Simulation summary

Formula; Space group; Case; Method; Remark; Result
IGZO; P2/m; N at the O position (NO), Ga and Zn ordered in rows, charge -1, Cs symmetry, local vibrational mode: the 2nd highest of 2; HSE06 at r2SCAN's lattice; "its lab check passed, but had no case like this; may lie within the host's longitudinal optical band"; ν_harm 714 1/cm
fourth transition state in the aqueous cleavage of the Si-O bond of Si(OH)F2-OSiH3 (a cluster model of SiO2) by F⁻; -; "6 further explicit waters, etchant at 1 mol/L, associative path; at this point: H transfer"; ωB97M-V/SMD//B3LYP-D4; -; "bond order (Wiberg) of the Si–O linkage to the departing fragment 0.42; IAO charge on the central Si atom 1.92 e; intrinsic atomic orbital (IAO) charge of the departing oxygen -0.91 e"
monoclinic hafnium oxide; -; Mo in an interstitial position (Moᵢ), spin state with total moment 1 μB for defect charge +3 and 2 μB for defect charge +2, metastable form of the defect at charge +3; HSE; "the host also self-traps holes; such barriers missed their lab check, and real ones can be far lower"; "classical hole trapping barrier from configuration-coordinate potential energy curves, defect charge +2 before capture 0.74 eV; Marcus activation energy for hole capture by the defect in charge state +2 0.70 eV"
reactant complex of the gas-phase reaction HfCpCl3 + Si(OH)(OSiH3)3 → HfCp(OH)Cl2 + SiCl(OSiH3)3; -; "singlet; second reactant: a molecular model of a lone silanol; surface modeled: silica"; ωB97X-D3(BJ); -; "Si–Cl separation for the bond created by the reaction 3.30 Å; Si-Cl Mayer bond order (bond formed by the reaction) 0.07"
thermal ALD recipe for NiSi with NiCl₂(TMEDA) first, SiHCl₃ second and H₂ third on (111)-oriented, Ni/Si-terminated NiSi; -; doses: 10 Pa for 2 s then 100 Pa for 10 s then 100 Pa for 10 s, with 5 s purges, tmeda: tetramethylethylenediamine; a mean-field microkinetic model on rev-vdW-DF2 (worse than guessing on published processes); "this model missed its lab check; growth from the precursor alone may be false; the model has no sink for the precursor's carbon, so any that stays limits growth; some by-products' volatility is assumed; self-limited growth, off the film's composition"; "net number of Ni atoms deposited per unit area per cycle at 200 °C 2.5 atoms/nm²; net number of Si atoms deposited per unit area per cycle at 200 °C 1.3 atoms/nm²"
electron-impact ion-pair formation from gas-phase AsOF giving AsF⁺ and O⁻; -; -; ωB97M-V//ωB97X-D3(BJ); not checked against measurements; thermodynamic energy threshold E_thr at 0 K 13.23 eV
sapphire (alumina); -; Fe in an interstitial position (Feᵢ), chemical potentials referenced to the elemental phases; HSE; "a lower state may be missing; a hybrid suits this metal reservoir poorly; not checked against measurements"; "formation energy E_f of the defect with charge 0 for a Fermi level at the top of the valence band 8.32 eV; formation energy E_f of the defect with charge -2 for a Fermi level at the top of the valence band 23.51 eV"
polar orthorhombic (Pca21) HfO2 with Sn on 6.25% of the cation sites; -; (111) film at -2% biaxial strain, one quasi-random Hf30Sn2O64 cell, single domain, axis 1 the long one and 3 along the polarization as counted from fluorite; r2SCAN+rVV10; not checked against measurements; "stiffness coefficient C44 102 GPa; stiffness coefficient C55 107 GPa; stiffness coefficient C66 151 GPa"
HCN adsorbed on the Ru(0001) surface precovered with 7.9 × 10^14 F atoms/cm²; -; A = 1.02 nm²; rev-vdW-DF2; -; "nearest surface Ru distance from adsorbate C 2.17 Å; nearest surface Ru distance from adsorbate N 2.02 Å; C–H bond length in the adsorbate 1.10 Å; C–N bond length in the adsorbate 1.29 Å"
gaseous Zn(SiH3); -; name: (silyl)zinc; CCSD(T)//ωB97X-D3(BJ); not checked against measurements; "IE_v 7.07 eV; adiabatic IP 6.83 eV; vertical electron affinity 1.04 eV; EA_adiab 1.32 eV; negative-ion vertical detachment energy 1.61 eV"
the gas-phase reaction Rh(MeCp)(C2H4)2 + H2 → RhH(C2H4)2 + MeCpH; -; -; ωB97M-V//PBE0-D3(BJ); "not checked against measurements; oxidative addition wasn't searched"; "ΔH^‡ at 298 K for one step, referenced to isolated reactants 173.5 kJ mol⁻¹; Δ‡G (one step, 298 K, 1 bar, from separated reactants) 207 kJ mol⁻¹; Δ‡G (one step, 500 K, 1 bar, from separated reactants) 231 kJ mol⁻¹; Δ‡G (one step, 700 K, 1 bar, from separated reactants) 256 kJ mol⁻¹"
Si dangling bond with two Si and one O back bonds near the interface of Si(001) with a Hf₀.₅Zr₀.₅O₂/SiO₂ stack; -; 0.5 Å deep in Si, interface 4, bottom Si(001)/SiO₂ interface; HSE; one site in one model; "net magnetic moment (spin only) in charge state 0 1 Bohr magnetons; shortest bond length of the Si atom, to O, charge state 0 1.639 Å; IAO charge of the Si atom, charge state 0 0.53 e; maximum Hirshfeld spin moment on a single atom (Si), charge state 0 0.59 Bohr magnetons"
O at an interstitial site in amorphous In-Zn oxide (In:Zn = 5:1 at. ratio); -; at a site where it rests at charge 0 as a peroxide ion, with O bonded to Zn at 1.98 Å, Zn at 2.05 Å, In at 2.22 Å, and O bonded to Zn at 2.01 Å, In at 2.42 Å, In at 2.44 Å; DD-PBE0; "a learned potential made the glass; not checked against measurements, and a related check on crystals missed; one site in one model; includes a lasting rearrangement of the glass"; "E_CBM - E(0/-2) 0.68 eV; E(0/-2) - E_VBM 1.86 eV"
the gas-phase dissociative ionization e⁻ + Ga(CH2Ph)Cl2 → GaCl2 + CH2Ph⁺ + 2 e⁻; -; -; PBE0-D3(BJ)//ωB97X-D3(BJ); not checked against measurements; thermodynamic energy threshold E_thr at 0 K 9.83 eV
4H-silicon carbide; -; B at the C position neighboring B at the C position (BC–BC), global-minimum configuration found for each charge state; DD-r2SCAN; not checked against measurements; "lowest principal value of the force dipole tensor at defect charge q = -1, Fermi level at the top of the valence band (positive when it dilates the crystal) 4.2 eV; elastic dipole tensor, middle principal component, q = -1, EF at VBM, positive if the defect expands the lattice 17.5 eV; largest eigenvalue of the defect force-dipole tensor at charge -1, with the Fermi level at the valence band edge (positive when the defect expands the lattice) 21.3 eV"
near-interface O vacancy in the nitrided SiO₂/4H-SiC system on the polar (0001) and (000-1) faces; -; interface 1: nitrided SiO₂/4H-SiC(0001), Si face, depth into amorphous SiO₂: 5.5 Å, site coordination: 2 Si; HSE; one site in one model; "net magnetic moment (spin only) in charge state 0 0.00 Bohr magnetons; d(Si–Si), shortest across the vacancy in the 0 charge state 2.53 Å"